Calculated properties

Crystal	Case	Functional	Remark	Lower limit of log10(uptake rate on oxidized Ru / uptake rate on SiO2) at 250 °C	Lower limit of log10(uptake rate on oxidized Ru / uptake rate on SiO2) at 400 °C	Lower limit of log10(uptake rate on oxidized Ru / uptake rate on SiO2) at 550 °C	Upper limit of the base-10 logarithm of the uptake rate on oxidised ruthenium relative to SiO2 at 250 °C	Upper limit of the base-10 logarithm of the uptake rate on oxidised ruthenium relative to SiO2 at 400 °C	Upper limit of the base-10 logarithm of the uptake rate on oxidised ruthenium relative to SiO2 at 550 °C
disordered RuO2 layer on Ru(0001), with 3.8 OH per nm² (a model of ruthenium's native oxide) versus amorphous SiO2 with 4.1 OH per nm²	initial uptake of MoO2Br2 with no inhibitor, precursor at 10 Pa	transition-state theory on optB88-vdW//r2SCAN+rVV10 (no better than guessing on published processes)	r2SCAN+rVV10 missed its lab check on sticking probabilities; first steps on ideal surfaces, not a film's selectivity; one patch of a glass that a learned potential made; the limits are for a further step that takes 1 s or no time; the slab has a lower form; this approach missed its lab check on selectivity	2.3	2.9	3.1	5.1	5.1	5.0